First-principles data

BaCaCuGa (No. 38) / r²SCAN / width of the photon-energy interval showing hyperbolic behaviour 0.00 eV / chroma C* 5 / lightness L* 77 / a* 0.00 / CIELAB b* 5 / minimum principal-axis plasma energy ħω_p,min 2.31 eV
CsKLiGaF$_6$ (No. 166) / r²SCAN / crystal density 4.30 g/cm^3 / cohesive energy per atom 4.18 eV per atom
ScZrCu$_2$ (No. 225) / r²SCAN / formation energy per atom -0.2 eV per atom
Bi2O2BrCl3 (Cm) / r2SCAN+rVV10 / formation energy per atom -1.1 eV per atom
CaMgPd (Pnma) / r2SCAN, from the optical spectrum / plasma frequency ω$_p$ of the free electrons 4.56 eV
Nb$_4$SnB$_2$S (No. 187) / r²SCAN / formation energy per atom -0.8 eV per atom
MgCrN$_2$ (No. 166) / r²SCAN / crystal density 4.71 g/cm^3 / E$_{compound}$ − E$_{competing}$ phases 35 meV/atom / cohesive energy per atom 4.53 eV per atom / Fermi-level density of states 0.69 per eV per atom
CsBa$_2$HfS$_4$Cl (No. 140) / r2SCAN+rVV10 / V/N 30 Å³/atom